First-principles data

formula; case; theory; remark; result
removal of one fluorine atom from an isolated GaHF molecule to leave GaH; -; CCSD(T)//ωB97X-D3(BJ); not checked against measurements; 0 K bond dissociation energy 4.00 eV
one Sc atom on free-standing pristine hexagonal bilayer SiO2; where it lands, in a periodic sheet of 84 atoms; r²SCAN+rVV10; -; "HOMO energy relative to the vacuum level on the atom's side -2.77 eV; E_LUMO − E_vac (atom side) -2.31 eV"